{"compound": "Na2NiZnO4", "space_group": "P2/m, No. 10", "system": "+1.2% axial strain in the [100] direction", "method": "r2SCAN+rVV10", "cell volume per atom [Å^3/atom]": 10}
{"compound": "ZnSiN2", "space_group": "R-3m", "method": "PET-OMAD-S+D3(BJ) (machine-learned potential)", "cell volume per atom [Å^3/atom]": 8}
{"compound": "Sr3SeTe2", "space_group": "Immm", "method": "TPSS", "calculated min. direct gap [eV]": 2.391}
{"compound": "Mg2ZrN2", "space_group": "P-3m1, No. 164", "method": "PET-OMat-S (machine-learned potential)", "cell volume per atom [Å^3/atom]": 14}
{"compound": "IrPt3Rh4", "space_group": "R-3m, No. 166", "method": "GGA-PBEsol", "remark": "without LO-TO splitting", "highest phonon wavenumber at q = 0 (without LO–TO splitting) [cm⁻¹]": 237}
{"compound": "TiNbMo2O6", "space_group": "R3, No. 146", "method": "CHGNet 0.3.0 (machine-learned potential)", "remark": "doubtful: it relaxed to a cell whose proportions differ from the given one's by over 8%", "C44 [GPa]": 47.02, "ν (Hill average)": 0.395, "polycrystalline longitudinal sound velocity [km/s]": 5.641, "shear sound speed (polycrystalline) [km/s]": 2.352, "ΘD (elastic) [K]": 346.7}
{"compound": "NaCd2AlSe3S", "space_group": "Cm, No. 8", "method": "r²SCAN", "remark": "without LO-TO splitting", "highest phonon wavenumber at q = 0 (without LO–TO splitting) [cm⁻¹]": 423}
{"compound": "Ti2MoGa", "space_group": "Fm-3m, No. 225", "method": "r²SCAN", "cell volume per atom [Å^3/atom]": 16}